[r²SCAN] Cs2Ni3Sn5Bi2 (P6/mmm): net magnetic moment = 0.0 μB/atom
[GGA-PBEsol] Cs2TlSb3 (P63/mmc): formation energy = -0.3 eV/atom
[r²SCAN] Ar2NaSbF6 (Fm-3m): bulk modulus = 19 GPa
[optB86b-vdW] LuOI (P4/nmm): net magnetic moment = 0.0 μB/atom
[r2SCAN+rVV10] Na3AgCu2O6 (C2/m): bulk modulus = 75 GPa
[r²SCAN] Fe2GeSe4 (Pmn21): net magnetic moment = 0.0 μB/atom
[r2SCAN+rVV10] CrAsO3 (P-31c): net magnetic moment = 0.0 μB/atom
[derived from G0W0 with the Bethe-Salpeter equation (from r2SCAN)] Ba(NH2)2 (C2/m): theoretical mismatch between the optical gap and 3.9 eV = 0.18 eV